Simulation summary

formula  space group  method  formation energy [eV/atom]
triclinic C$_{12}$H$_{26}$S$_{2}$  No. 2  r2SCAN+rVV10  -0.2
hexagonal BaLa$_{3}$Se$_{4}$  No. 194  r2SCAN+rVV10  -2.3
trigonal Pt$_{2}$InTe$_{3}$  No. 164  r2SCAN+rVV10  -0.5
TiCu2Zn4  Cmmm  r2SCAN  -0.1
orthorhombic MnSb$_{3}$  No. 62  r2SCAN  0.0
BaZn13  Fm-3c  r2SCAN  -0.2
BaLaMnO4  I4mm  r2SCAN+U  -3.0
PrAg2Si2  I4/mmm, tetragonal  r2SCAN  -0.5
Ba3Pd4Bi4  Immm  r2SCAN+rVV10  -0.8
orthorhombic Rb$_{2}$BiTe$_{2}$  No. 36  r2SCAN+rVV10  -0.8
monoclinic Sc$_{2}$Pt$_{3}$Cu$_{4}$  No. 12  r2SCAN  -0.6
trigonal KMnSbI$_{6}$  No. 149  r2SCAN+U+rVV10  -0.8
Sr2CrRuO6  C2/m, monoclinic  r2SCAN+U  -2.5
CaCoIr2Ga4  R-3m  r2SCAN  -0.5
triclinic C$_{8}$H$_{7}$N$_{3}$O$_{3}$S  No. 2  r2SCAN+rVV10  -0.1
Cs2NdInCl6  P2_1/c, monoclinic  r2SCAN+rVV10  -2.2
orthorhombic C$_{4}$H$_{4}$N$_{6}$  No. 43  r2SCAN+rVV10  0.3
monoclinic LaNi$_{8}$P$_{2}$  No. 12  r2SCAN  -0.5
monoclinic Pd$_{3}$Zn$_{8}$  No. 12  r2SCAN  -0.4
orthorhombic K$_{3}$Ga$_{2}$Sb$_{2}$  No. 71  r2SCAN+rVV10  -0.5
Zr5SiBi3  P63/mcm  r2SCAN  -0.6
orthorhombic Ti$_{4}$AgIn  No. 65  r2SCAN  -0.1
cubic IrZn$_{7}$  No. 225  r2SCAN  -0.1
orthorhombic BaAu$_{2}$Zn  No. 62  r2SCAN  -0.6